Computed values

When the point defect La$_\text{Al}$ in corundum (alumina) (charge +1, spin 1/2, about C1 symmetry, nucleus: Al with 6 O at 1.84 to 1.98 Å, 1.88 Å from the atom with the most spin) is calculated with r²SCAN on HSE06 geometries, the ²⁷Al quadrupolar coupling constant is 1.47 MHz and the Voronoi spin population of the atom is -0.004 electrons.
When an O atom (bonded to C, and to Si and Ti of the surface) of intact adsorbed HCOOH on clean C54-TiSi$_2$(001) slab (surface coverage 0.64 nm⁻²) is calculated with r²SCAN on r²SCAN+rVV10 geometries (remark: the thin slab distorts; the surface is metastable, as it has a lower form), the Bader effective charge of oxygen in the ground state is -1.36 e, the Q$_{Bader}$ of O (final state, incl. core-hole charge) is -0.83 e and the core-hole-induced increase in the adsorbate's Bader electron count (overestimates CT) is 0.44.
We ran ωB97M-V//ωB97X-D3(BJ) on GaCl(NH$_2$)$_2$⁻(g) → GaCl(NH$_2$)⁻(g) + NH$_2$(g) (remark: not checked against measurements) and found that its D(0 K) is 1.83 eV.
We ran PBE0-D3(BJ) on gaseous Sn(OH)2 and found that its shortest Sn–O bond distance between the central atom and a ligand is 1.969 Å, its longest center-to-ligand Sn-O distance is 1.989 Å, its partial charge on the central Sn from IAO population analysis is 0.99 e and its Bader partial charge on the Sn centre is 1.31 e.
We ran PBEsol on the band of the Si-H stretch of SiH2 bonded to C and Si (2 modes per cell) at the reacting site after the step SiH3CH3(g) → SiH2CH3* + H* (at the two atoms of one dimer (bare Si and bare Si)) on clean Si(001)-2×1 (2.4 nm² cell) (remark: the product may have lower forms) and found that its average length of the bonds undergoing the stretching vibration is 1.503 Å.
We ran r²SCAN on an O atom (bonded to 2 In and 2 Zn; 3.82 Å from the defect) at interstitial H (charge -1; as H on metal; nearest metals Ga at 1.6 Å, Ga at 1.8 Å, Ga at 2.6 Å, Zn at 2.7 Å and Zn at 3.4 Å) in InGaZnO$_4$ in a low-density amorphous state at 5.24 g/cm³ (remark: not checked against measurements; a learned potential made the glass; usually not the lowest form at this charge; without the cell's charged background, about 0.2 eV higher per unit of positive charge; with the core hole its sign may differ) and found that its initial-state O 1s binding energy relative to the average for oxygen in the defect-free film is 0.17 eV and its O 1s binding energy shift in the initial-state approximation, relative to the same atom without the defect is -0.14 eV.
When gaseous NbOF3⁻ (doublet, anion of: trifluorooxoniobium) is calculated with ωB97X-D3(BJ), the largest angle subtended at Nb by F and O is 129 deg.
We ran ωB97X-D3(BJ) on the reactant complex of the gas-phase reaction Hf(CH3O)(MeCp)2(CH3) + SiH3OH → Hf(OSiH3)(MeCp)2(CH3) + CH3OH (singlet; second reactant: a molecular model of a lone silanol, in its smallest model; surface modeled: silica) and found that its ΔS with respect to the free reactants at 298 K and 1 bar is -172.2 J/(mol K) and its net charge of the first reactant fragment from Hirshfeld population analysis is 0.12 e.
When an isolated pair of neutral Mo and Sb atoms (lowest electronic state found, head-on collision, by centre-of-mass energy) is calculated with scalar-relativistic CCSD(T) (remark: not checked against measurements; less sure, as one determinant describes the pair poorly), the r$_{min}$ at 10 eV is 1.757 Å and the r$_{min}$ at 30 eV is 1.527 Å.
We ran PBE0-D3(BJ)//ωB97X-D3(BJ) on the process e⁻ + AuCl(PF$_3$) → AuCl⁻ + PF$_3$ (DEA, gas phase) (remark: not checked against measurements) and found that its thermochemical reaction threshold ΔE(0 K) is 0.29 eV.
We ran PBE0-D3(BJ) on gaseous cyclo[C(CH2)CHCHCHCH] and found that its dipole moment (magnitude) is 0.60 D, its highest occupied molecular orbital energy is -6.39 eV, its computed energy gap between the HOMO and LUMO is 4.45 eV, its zero-point energy (ZPE) is 258.3 kJ/mol and its standard molar entropy S°_m(298 K) is 292 J/(mol K).
When V_O–2H complex near the interface of a-HfO$_2$ on a-SiO$_2$ (0.3 angstroms inside the HfO$_2$ (amorphous) from interface 1) is calculated with HISS (remark: one site in one model; a lower structure may be missing; not checked against measurements), the reaction energy of passivation with H$_2$ as the atomic reservoir, E$_F$ at midgap of amorphous HfO$_2$ (negative if exothermic) is -0.07 eV.
We ran ωB97M-V/SMD//B3LYP-D4 with no outer waters on aqueous-phase [Fe(CN)(H$_2$O)$_5$]2+ (octahedral, sextet, ligand bound by 1 C; ligand, in any protonation state: cyanide) and found that its HOMO level is -11.624 eV, its energy of the lowest unoccupied molecular orbital (which may be diffuse) is -2.527 eV, its ΔG$_{solv}$ (implicit solvent) is -1030.6 kJ/mol and its dipole moment μ about the centre of mass is 15.46 D.
When a Pbcn ZrO$_2$ (001) slab in vacuum (6 cation layers) (clean slab, indexed to a 5.0 × 5.6 × 5.2 Å bulk cell) is calculated with PBEsol on r²SCAN+rVV10 geometries (remark: not checked against measurements), the bulk energy difference ΔE, parent phase minus monoclinic (P21/c) phase is 159.5 meV per cation.
We ran HSE06 on r²SCAN geometries on an In atom (neighbours O at 2.11, 2.12, 2.17, 2.34 and 2.39 Å; H at 1.89 Å; nearest metal Zn at 2.94 Å; 1.89 Å from the defect) at interstitial H (charge -1; as H on metal; nearest metals In at 1.9 Å, In at 2.0 Å, In at 2.2 Å, Zn at 2.9 Å and Ga at 3.2 Å) in amorphous In-Ga-Zn oxide (In:Ga:Zn = 2:2:1) (remark: such values missed their lab check, which had only other elements; a learned potential made the glass; usually not the lowest form at this charge) and found that its ¹¹⁵In quadrupolar coupling constant C_Q is -177 MHz and its asymmetry parameter η of the electric field gradient tensor is 0.59.
We ran HSE06 (relaxed in HSE06) on interstitial hydrogen in amorphous indium gallium zinc oxide (In:Ga:Zn = 2:3:1) (174-atom supercell, sample 6) (remark: a learned potential made the glass; the activation energy is too high, to judge by measurements) and found that its long-range diffusion barrier relative to the most stable site, q = +1 is 1.56 eV.